formula & case & theory & remark & energy relative to AbCaB CbAcB stacking [meV per unit cell] & interlayer distance between facing atomic planes [Å] \\
\hline
antiparallel bilayer of Bi2Se3 midway between AbCaB CbAcB and AbCaB AcBaC stacking & sites lettered from the bottom, anions in capitals & rev-vdW-DF2 & not checked against measurements; sensitive to the choice of valence shells & 29.07 & 2.898 \\